r²SCAN predicts that As2CoZr (P4/nmm, no. 129) has a rigidity modulus of 70.4 GPa, a modulus of elasticity in tension of 181 GPa, a lateral contraction ratio ν of 0.28, a theoretical density of 7.66 g/cm^3, a bulk modulus (K) of 138 GPa and a universal anisotropic index of 0.08.
r²SCAN gives AuBa2CaSr (P4/mmm, no. 123) a rigidity modulus of 9.3 GPa, a modulus of elasticity in tension of 23.8 GPa, a lateral contraction ratio ν of 0.28, a theoretical density of 3.99 g/cm^3, a bulk modulus (K) of 18.1 GPa and a universal anisotropic index of 0.27.
r²SCAN gives FeCo7 (Pmmm) a rigidity modulus of 86.7 GPa, a modulus of elasticity in tension of 228 GPa, a lateral contraction ratio ν of 0.32, a theoretical density of 8.88 g/cm^3, a bulk modulus (K) of 207 GPa and a universal anisotropic index of 2.8.
r²SCAN predicts that AgAl2LiSe4 (I-4, no. 82) has a rigidity modulus of 19.3 GPa, a modulus of elasticity in tension of 51.1 GPa, a lateral contraction ratio ν of 0.32, a theoretical density of 4.21 g/cm^3, a bulk modulus (K) of 48.4 GPa and a universal anisotropic index of 0.85.